Calculated properties

Compound & Symmetry & Functional & Remark & Formation energy referenced to the Pnma phases of ZrTe and ZrSe [meV per atom] \\
\hline
ordered ZrTe0.25Se0.75 & #25 & GGA-PBEsol & doubtful: the cell and its end members may not have kept one structure & 30.54 \\
ordered ZrTe0.5Se0.5 & #26 & SevenNet-0 (machine-learned potential) & doubtful: the cell and its end members may not have kept one structure & 61.88 \\